DFT results

We ran PBEsol on Mn2Fe5Co [P-6m2] and found that its lowest zone-centre optic mode frequency (negative when imaginary) is 84.49 cm^-1. We ran PBEsol on a (110)-oriented surface of Ti4CO [I4_1md, No. 109] (4.9 Å slab) and found that its γ_surf is 2.79 J m-2. We ran PBEsol on a (001)-oriented surface of TeSe [P2_12_12_1, No. 19] (11.0 Å slab) (remark: doubtful) and found that its work function is 4.79 eV. We ran r²SCAN on Zr3Ti3CoS2 [P-62m] and found that its bulk elastic modulus is 149 GPa. We ran HSE06 on SnSi3C [R3m] and found that its calculated energy band gap is 0.00 eV. When Ti substituting for Ir in K2NaIrH6 [Fm-3m] (1 in 4) is calculated with r2SCAN+SOC, the net spin magnetisation per cell is 1 μ_B, the maximum site-projected spin moment is 0.821 μ_B and the maximum on-site orbital magnetic moment (absolute value) is 0.276 μ_B. We ran HSE06 on a neutral O vacancy defect (site 2 of 4) in NbTaLa2O8 [C2, No. 5] (24-atom simulation cell) and found that its average outward movement of the atoms coordinating the defect site is 0.022 angstrom and its max. displacement of host atoms is 0.147 angstrom. We ran LDA on a (110)-oriented surface of BaKSb [F-43m, No. 216] (11.5 Å slab) and found that its E_vac − E_VBM is 3.23 eV. When the neutral B interstitial in Nb5Si4 [P6_3/mcm, No. 193] (36-atom simulation cell) is calculated with PBEsol, the mean density of states in a window of roughly ±0.4 eV centred on EF is 0.557 states/eV per atom. When Pt12Rh2Ir [I4/m, No. 87] is calculated with PET-OMat-S (machine-learned potential), the shear modulus (VRH average) is 62.07 GPa, the Hill Young's modulus EH is 171.4 GPa, the elastic tensor component C11 is 310.4 GPa, the elastic tensor component C12 is 196.4 GPa, the elastic tensor component C13 is 211.3 GPa and the elastic tensor component C33 is 295.9 GPa. We ran Stillinger-Weber (force field) on Hg4CdSe4Te [I-4m2, No. 119] and found that its bulk elastic modulus is 49 GPa. We ran r²SCAN on a (100) film of Ru3CoAl4 (about 8 Å thick ({110} on the underlying cubic axes)) and found that its calculated energy band gap is 0.00 eV. When a Mg substitutional on Ga (site 1 of 3) in AlGaAsSb [Cm, No. 8] (1 out of 9) is calculated with HSE06 (remark: doubtful: it includes the strain energy of another functional's geometry), the ΔE_sub is 0.27 eV. When a B substitutional on Si in InSiTe3 [P-31m, No. 162] (1 out of 6) is calculated with HSE06+D3(BJ), the calculated maximum bandgap in the neighbourhood of the Fermi energy is 0.889 eV and the calculated electronic gap between occupied and empty levels is 0.000 eV. When a (110)-oriented surface of Ni3Sc2Y [P4/mmm, No. 123] (4.5 Å slab) is calculated with PBEsol, the work function is 3.12 eV. When VZr2Hf4Sb2 [Amm2, No. 38] is calculated with MACE-MPA-0 (machine-learned potential), the volume per atom is 21.3 Å³ per atom.